DFT results

cubic Rb<sub>2</sub>CuFeCl<sub>6</sub> in Fm-3m by r2SCAN+U+rVV10 -> density 3.57 g/cc, decomposition energy ΔE<sub>d</sub> (compound minus competing phases) 19 meV/atom